| formula | space group | case | theory | remark | threshold defect concentration (lowering the lattice thermal conductivity at 300 K by 10%) [cm⁻³] | threshold defect concentration (lowering the lattice thermal conductivity at 300 K by 50%) [cm⁻³] |
|---|---|---|---|---|---|---|
| 4H-silicon carbide | P63mc | tantalum interstitial, 4H polytype, +3 charge state, free-carrier scattering neglected, directionally averaged | HSE06 (partly with r2SCAN force constants) + T-matrix and Boltzmann transport | the same calculation in r2SCAN missed its lab check on dopants that give free carriers; the defect's scattering is probably a little low; from a small supercell, whose images affect the defect strongly | 6.6e+17 | 1.5e+19 |